DFT results

r²SCAN gives a silicon monovacancy adjacent to a phosphorus atom occupying a silicon lattice site in 4H-silicon carbide (space group P6_3mc) (4H polytype, charge -2, C1 but nearly Cs symmetry) a length of the shortest P–C bond at the defect center of 1.694 Å and a total spin magnetic moment of 1 μB.